First-principles data

Compound  Space group  System  Theory  Result
LaAsO4  I41/amd  at 16 GPa  HSE06+D3(BJ)-ATM  theoretical band gap Eg 6.43 eV
NbAsP  Cm, monoclinic  at a pressure of 12 GPa  DFT-PBEsol  volume per atom 15.5 Å^3/atom